DFT results

ScAg4 in #87, (110) surface plane, 9.2-Å-thick slab
functional: MVS
work function: 4.05 eV

Cr4Fe5 in I4/mmm, (110) surface, 11.8 Å film
functional: mBEEF
work function: 4.81 eV

MgRhNiIn in #216, (110) surface plane, 6.6-Å-thick slab
functional: vdW-DF3-opt1
work function: 4.47 eV

CrAl2, (001) film, about 12 Å thick, with Ga for the outermost Al
functional: HSE
remark: doubtful
work function: 4.56 eV

Pt4Cu5Al in #2, (100) surface plane, 8.4-Å-thick slab
functional: HSE
work function: 4.76 eV

La3Ag4Sn2Ge2 in #12, (110) surface plane, 19.4-Å-thick slab
functional: HSE
work function: 3.57 eV

Ti2PdN in #194, (11-20) surface plane, 4.4-Å-thick slab
functional: GGA-PBEsol
work function: 3.74 eV

Ga2S2Te, sheet
functional: HSE
remark: doubtful
work function: 5.42 eV